At the r2SCAN+rVV10//rev-vdW-DF2 level, adsorbed CH3CHCH2 on Si-terminated Mo5Si3(110) (remark: the same calculation in rev-vdW-DF2 missed its lab check on binding energies) shows a Gibbs adsorption energy within the harmonic approximation at 200 °C and 10 Pa of -0.20 eV, a Gibbs adsorption energy within the harmonic approximation at 300 °C and 10 Pa of 0.07 eV and a Gibbs adsorption energy within the harmonic approximation at 400 °C and 10 Pa of 0.34 eV.
According to RPBE, migration of the Au_Ta–Va_Ta pair in cubic TaC (path: the lowest for long-range travel) (remark: a rival form or path lies close; not checked against measurements) has a migration volume ΔVm = ∂Em/∂P of 3.5 Å³, a minimum ∂Em/∂ε_biax over orientations, (001) plane, tensile strain positive of -162 meV/%, a dE_m/dε for in-plane biaxial strain, (001) plane (ε > 0 in tension, max. over orientations) of -54 meV/%, a (∂Em/∂ε)_min over orientations, uniaxial stress along [100], tension positive of -94 meV/% and a largest (most positive) strain coefficient of the migration energy among orientations, under uniaxial tension along [100] of -2 meV/%.
At the DFT (r2SCAN) level, amorphous Ir45Ta55 with one Ir atom replaced by Ta (averaged over the different sites) (remark: this method missed its lab check; a learned potential made the glass; some hops end in hardly any well; only 1 site gave a value; sites were chosen for an easy hop of the host's atom) shows a relative activation energy for vacancy hopping vs Ir (barrier difference less binding) of -0.42 eV.
At the r2SCAN+rVV10 level, the band of the bend of OH bonded to three La (one mode per cell) at the reacting site after the step O-H* + SiMe3(NMe2) → O-SiMe3* + HNMe2 on hydroxylated hexagonal La2O3(0001), with 10.0 OH per nm² (1.2 nm² cell) (remark: one of several forms of this termination; the product may have lower forms) shows a contribution of the assigned motion to the band of 79 %.
At the DFT (PBEsol) level, the band of the C-H stretch of CH3 bonded to Mo and Si (the lower in wavenumber of 2 such; 2 modes per cell) at the reacting site after the step SiMe3(NMe2) → SiMe3* + NMe2* on clean Mo(110) (A_cell = 1.1 nm²) (remark: the product may have lower forms) shows a ⟨d⟩ of the stretching bonds of 1.151 Å.
According to r2SCAN on HSE06 geometries, the complex formed by Sn incorporated on the In sublattice and a vacant P site in InP (charge +1, spin 1/2, about Cs symmetry, nucleus: P with 3 In at 2.56 to 2.57 Å and 1 Sn at 2.61 Å, 4.91 Å from the atom with the most spin, mean of 2 alike) (remark: this charge is never the stable one) has a net unpaired spin inside the atomic Voronoi polyhedron of 0.054 electrons.
According to DFT (r2SCAN), Bi GB diffusion in fcc Cu (along the Σ3(111)[1-10] STGB) (remark: this method missed its lab check) has a ΔE_sub of Bi relative to the most stable Bi state there of 0.00 eV and an E(Bi_Cu + V_Cu pair) − E(most stable Bi state there) of 0.52 eV.
According to DD-PBE0 on HSE06 geometries, the complex formed by S incorporated on the C sublattice and vanadium incorporated on the Si sublattice in 4H-SiC in P63mc, hexagonal (4H polytype, charge +1, spin 1, on the quasi-cubic site of C and the quasi-cubic site of Si, about C3v symmetry, nucleus: V with 4 C at 1.98 to 2.48 Å and 1 S at 2.31 Å, part of the defect and with the most spin) (remark: transition-metal guests' couplings missed their lab check; the orbital term is left out, and may be large) has an isotropic ⁵¹V hyperfine coupling constant of -89.6 MHz and a vanadium-51 axial hyperfine parameter b (with A∥ = a + 2b) of 39.2 MHz.
At the r2SCAN molecular dynamics level, one impact of a neutral 15 eV Ar atom on reconstructed a-Al2O3 surface with F (incidence 0° from the normal, target 0.1 Å from the outermost atom, F, straight path 0.07 Å from F elevated 1.3 Å above the top and 0.98 Å from Al at the top, T_slab = 0 K) (remark: not checked against measurements; one trajectory, not a mean; a learned potential made the glass) shows a number of the slab's original bonds that stay broken between surviving atoms after relaxing of 2 and a number of bonds created between the surviving slab atoms after relaxation of 2.
At the ωB97X-D3(BJ) level, gaseous Al(CH3CH2O)(C2H5)2 shows an electric dipole magnitude of 1.07 D.
According to PW6B95-D3(BJ)//ωB97X-D3(BJ), a reaction intermediate of IrCl(CO)3 + SiH2Cl2 → IrH(CO)3 + SiHCl3 (ligand exchange, gas phase) (on the singlet surface, with no reacting bonds present except the existing Ir–Cl and the new Ir–H) (remark: not checked against measurements) has a ΔH(298 K) relative to separated reactants of -51.3 kJ/mol.
According to DFT (r2SCAN), an O atom (bonded to 2 Ga and 2 Zn; 3.88 Å from the defect) at interstitial H (charge -1; as a hydroxyl; nearest metals Ga at 2.4 Å, Zn at 2.5 Å, Zn at 2.7 Å, Ga at 3.2 Å and Ga at 3.2 Å) in amorphous Ga-Zn oxide (Ga:Zn = 2:1) (remark: such values missed their lab check; a learned potential made the glass; metals trap two of the electrons) has a ¹⁷O quadrupolar coupling constant C_Q of -3.50 MHz and an EFG asymmetry parameter η of 0.67.
At the ωB97M-V/SMD//B3LYP-D4 level, the third transition state in the aqueous cleavage of the Si-N bond of Si(CH3)(NH2)2-NHSiH3 (a cluster model of SiCN) by HF with H3PO4 (3 further explicit waters, etchant at 1 mol/L, its parts already together, associative path; at this point: Si-O forms and H transfer) shows a WBI of the Si–N bond to the leaving group of 0.54, a q_IAO(central Si) of 1.73 e, an IAO partial charge of the leaving nitrogen atom of -0.95 e and a forming-bond Si–O Wiberg index of 0.04.
According to DFT (r2SCAN), V_O defect in amorphous In-Y oxide, In/Y = 5/1 (mean value over the sites) (remark: a learned potential made the glass; probably too shallow; leaves out levels buried in the valence band, so may be too shallow; some of its traps are shallow in r2SCAN, and may ionise in a larger cell) has a filled Kohn-Sham defect level relative to the conduction band minimum, charge 0 of -0.49 eV.
At the transition-state theory with Eckart tunneling on CCSD(T)//ωB97X-D3(BJ) level, the gas-phase reaction Al(CH3)3 + HOSiH2OSiH2OH → Al(OSiH2OSiH2OH)(CH3)2 + CH4 (path: direct proton transfer from the second OH; second reactant: a molecular model of a pair of neighbouring silanols; surface modeled: silica) (remark: not checked against measurements; overstated, as the saddle lies below the reactants) shows a decadic logarithm of the reaction rate constant in cm³ per molecule per second at 100 °C in the high-pressure limit of -12.4, a decadic logarithm of the reaction rate constant in cm³ per molecule per second at 200 °C in the high-pressure limit of -13.1, a decadic logarithm of the reaction rate constant in cm³ per molecule per second at 300 °C in the high-pressure limit of -13.5 and a decadic logarithm of the reaction rate constant in cm³ per molecule per second at 400 °C in the high-pressure limit of -13.7.
According to r2SCAN+rVV10, 2O_Te (adjacent sites, opposite Te planes) in freestanding 1L 2H-MoTe2 (remark: not checked against measurements) has a complex binding energy for neutral defects (positive means attraction) of 0.40 eV.